DFT results

Calculations on the removal of one surface atom as GaF3(g) on F-substituted a-InGaZnO$_{4}$ (initially bare, 3.4 O nm⁻² replaced, 2 F for each) (1.16 nm² surface cell) with r²SCAN+rVV10 (remark: not checked against measurements; a rebuilt layer, which a real surface needn't reach; an upper bound; one patch of a glass that a learned potential made) yield a removal energy (at the easiest site found, with any ligands taken from the surface) of 5.31 eV. With HSE06//r²SCAN+rVV10, we obtain for the removal of one surface atom as SiF3(g) on Si(100)-(2×1), with one H on each dimer atom, after adsorbing 3.4 HF per nm² (1.18 nm² cell) (remark: not checked against measurements; a rebuilt layer, which a real surface needn't reach; an upper bound) a removal energy (at the easiest site found, with any ligands taken from the surface) of 2.97 eV. Calculations on the removal of one surface atom as Ru(g) on clean Ru(0001) surface (0.76 nm² surface cell) with RPBE//r²SCAN+rVV10 (remark: not checked against measurements; an upper bound) yield a removal energy (at the easiest site found, with any ligands taken from the surface) of 7.40 eV. Calculations on the removal of one surface atom as Al(g) on clean Al(111) surface (0.83 nm² surface cell) with r²SCAN+rVV10 (remark: not checked against measurements; an upper bound) yield a removal energy (at the easiest site found, with any ligands taken from the surface) of 4.39 eV. Calculations on the removal of one surface atom as Ag(g) on bare Ag(111) (0.86 nm² cell) with r²SCAN+rVV10 (remark: not checked against measurements; an upper bound) yield a removal energy (at the easiest site found, with any ligands taken from the surface) of 3.88 eV. With rev-vdW-DF2//r²SCAN+rVV10, we obtain for the removal of one surface atom as SiCl4(g) on Si$_{0.5}$Ge$_{0.5}$(100)-(2×1), one H on each dimer atom, with 6.5 H nm⁻² subsequently substituted by Cl (1.23 nm² surface cell) (remark: not checked against measurements; an upper bound; one random arrangement of the alloy) a removal energy (at the easiest site found, with any ligands taken from the surface) of 2.67 eV. Calculations on the removal of one surface atom as AlF3(g) on AlN(0001), with NH2 on three in four of the top Al atoms and NH3 on the rest, after adsorbing 6.0 HF per nm² (1.00 nm² cell) with RPBE//r²SCAN+rVV10 (remark: not checked against measurements; an upper bound; the polar slab has an unscreened field) yield a removal energy (at the easiest site found, with any ligands taken from the surface) of 6.58 eV. With rev-vdW-DF2//r²SCAN+rVV10, we obtain for the removal of one surface atom as TiCl4(g) on TiN (100) surface, bare before adsorption, with 16.8 × 10¹⁴ Cl atoms/cm² adsorbed (0.71 nm² surface cell) (remark: not checked against measurements; a rebuilt layer, which a real surface needn't reach; an upper bound; the slab may be too thin) a removal energy (at the easiest site found, with any ligands taken from the surface) of 0.38 eV. With HSE06//r²SCAN+rVV10, we obtain for the removal of one surface atom as GeBr4(g) on originally adsorbate-free Ge(100) with buckled dimer rows in p(2×2) order, with 6.3 Br nm⁻² added by adsorption (1.28 nm² surface cell) (remark: not checked against measurements; an upper bound) a removal energy (at the easiest site found, with any ligands taken from the surface) of 4.33 eV. Calculations on the removal of one surface atom as SiI4(g) on initially bare NiSi(010) surface (Pnma, shortest axis b) at an adsorbed I coverage of 10.6 nm⁻² (1.13 nm² surface cell) with rev-vdW-DF2//r²SCAN+rVV10 (remark: not checked against measurements; a rebuilt layer, which a real surface needn't reach; an upper bound; the starting surface has a lower form) yield a removal energy (at the easiest site found, with any ligands taken from the surface) of 1.40 eV. With rev-vdW-DF2//r²SCAN+rVV10, we obtain for the removal of one surface atom as H2O(g) on initially bare monoclinic HfO2(-111), after adsorbing 10.7 HCl per nm² (1.31 nm² cell) (remark: not checked against measurements; a rebuilt layer, which a real surface needn't reach; an upper bound) a removal energy (at the easiest site found, with any ligands taken from the surface) of 0.86 eV. Calculations on the removal of one surface atom as SnCl4(g) on initially bare rutile SnO2(110), after replacing 2.3 O per nm² by 2 Cl each (1.29 nm² cell) with RPBE//r²SCAN+rVV10 (remark: not checked against measurements; an upper bound; sensitive to the slab's thickness) yield a removal energy (at the easiest site found, with any ligands taken from the surface) of 4.58 eV. Calculations on the removal of one surface atom as CuCl(g) on Cu(111) slab, initially bare, with Cl surface coverage of 9.1 atoms per square nanometre (0.66 nm² surface cell) with RPBE//r²SCAN+rVV10 (remark: not checked against measurements; an upper bound) yield a removal energy (at the easiest site found, with any ligands taken from the surface) of 0.59 eV. Calculations on the removal of one surface atom as MgF2(g) on initially bare MgO(100) after substitution of 5.7 O per nm², each by 2 F (1.41 nm² surface cell) with r²SCAN+rVV10 (remark: not checked against measurements; a rebuilt layer, which a real surface needn't reach; an upper bound) yield a removal energy (at the easiest site found, with any ligands taken from the surface) of 6.08 eV. Calculations on the removal of one surface atom as SCl2(g) on MoS$_{2}$ nanosheet one layer thick, carrying 11.5 Cl adatoms per square nanometre (1.40 nm² surface cell) with rev-vdW-DF2//r²SCAN+rVV10 (remark: not checked against measurements; a rebuilt layer, which a real surface needn't reach; an upper bound) yield a removal energy (at the easiest site found, with any ligands taken from the surface) of 1.53 eV. Calculations on the removal of one surface atom as H2O(g) on HCl/TiO$_{2}$(110) (rutile, 7.8 molecules nm⁻² adsorbed on the clean surface) (1.15 nm² surface cell) with HSE06//r²SCAN+rVV10 (remark: not checked against measurements; a rebuilt layer, which a real surface needn't reach; an upper bound; sensitive to the slab's thickness) yield a removal energy (at the easiest site found, with any ligands taken from the surface) of 0.58 eV. With RPBE//r²SCAN+rVV10, we obtain for the removal of one surface atom as AlF3(g) on initially bare α-Al2O3(0001), after replacing 10.2 O per nm² by 2 F each (1.37 nm² cell) (remark: not checked against measurements; a rebuilt layer, which a real surface needn't reach; an upper bound) a removal energy (at the easiest site found, with any ligands taken from the surface) of 1.17 eV. With r²SCAN+rVV10, we obtain for the removal of one surface atom as WF4(g) on W(110) slab, initially bare, with F surface coverage of 21.2 atoms per square nanometre (0.85 nm² surface cell) (remark: not checked against measurements; a rebuilt layer, which a real surface needn't reach; an upper bound) a removal energy (at the easiest site found, with any ligands taken from the surface) of 4.62 eV. Calculations on the removal of one surface atom as NiCl2(g) on initially bare Ni(111), after adsorbing 4.8 Cl per nm² (0.62 nm² cell) with rev-vdW-DF2//r²SCAN+rVV10 (remark: not checked against measurements; an upper bound; its electronic state is in doubt) yield a removal energy (at the easiest site found, with any ligands taken from the surface) of 4.97 eV. With HSE06//r²SCAN+rVV10, we obtain for the removal of one surface atom as H2O(g) on HF/hydroxylated Y$_{2}$O$_{3}$(111) (bixbyite, 3.1 HF per nm² adsorbed on a surface with 3.1 bridging OH per nm²) (1.94 nm² surface cell) (remark: not checked against measurements; a rebuilt layer, which a real surface needn't reach; an upper bound) a removal energy (at the easiest site found, with any ligands taken from the surface) of 1.25 eV. With r²SCAN+rVV10, we obtain for the removal of one surface atom as SiCl4(g) on initially clean, siloxane-capped alpha-quartz SiO$_{2}$(0001) after adsorption of 2.8 × 10¹⁴ HCl molecules/cm² (1.44 nm² surface cell) (remark: not checked against measurements; a rebuilt layer, which a real surface needn't reach; an upper bound) a removal energy (at the easiest site found, with any ligands taken from the surface) of 6.05 eV. Calculations on the removal of one surface atom as InBr(g) on initially bare InP(110), after adsorbing 2.0 HBr per nm² (1.47 nm² cell) with HSE06//r²SCAN+rVV10 (remark: not checked against measurements; an upper bound) yield a removal energy (at the easiest site found, with any ligands taken from the surface) of 2.66 eV.